First-principles data

Formula, Method, Remark, Electron barrier [eV], Hole barrier [eV]
monolayer GaS on TiSe2, r²SCAN+rVV10 with HSE06 band edges, "this method failed a lab check: a barrier's change between two contacts, against spectra", 1.845, 1.43
NdS(100) contact on GeSe(001), r²SCAN+rVV10 with HSE06 band edges, this method failed a lab check: a barrier's change between two metals on one substrate; 4f levels left out, 0.72, 0.62
monolayer InSe on TiTe2, r²SCAN+rVV10 with HSE06 band edges, "this method failed a lab check: a barrier's change between two contacts, against spectra", 0.896, 1.516
LuB₂/Si(111) Schottky junction, r²SCAN with HSE06 band edges, this method failed its lab check, 0.19, 0.93